1. FeMgCa₂O₆ (C2/m): r²SCAN+U site moments (Fe) 2.52 μB
2. GdLi₃At₆ (C2): r²SCAN+rVV10 site moments (Gd) 7.02 μB
3. V₂TaTe₆ (C2/m): r²SCAN+rVV10 site moments (Ta) 0.14 μB, site moments (V) 1.78 μB
4. AuNi₆Y₁₂ (Im-3): DFT (r2SCAN) site moments (Y) 0.05 μB, site moments (Ni) 0.07 μB, site moments (Au) 0.09 μB
5. SnCrSrBaO₆ (F-43m): r²SCAN+U site moments (Cr) 1.73 μB
6. Zn₃Mn₂Ti₄C₃ (C2/c): DFT (r2SCAN) site moments (Mn) 2.74 μB
7. VCoNiZn (F-43m): DFT (r2SCAN) site moments (V) 0.29 μB, site moments (Co) 1.32 μB, site moments (Ni) 0.51 μB
8. Cr5Te2Se6 (C2/m): DFT (r2SCAN) site moments (Te) -0.24 μB
9. AlFeMn₂ (P4mm): DFT (r2SCAN) site moments (Fe) 2.76 μB
10. IrNiCl₆ (P-31c): r²SCAN+U+rVV10 site moments (Ni) 1.64 μB, site moments (Ir) -0.45 μB
11. FeNi5Pt2 (I4/mmm): DFT (r2SCAN) site moments (Fe) 3.20 μB, site moments (Pt) 0.22 μB
12. RuCu₃Tl₂F₁₂ (C2/m): r²SCAN+U site moments (Ru) 1.19 μB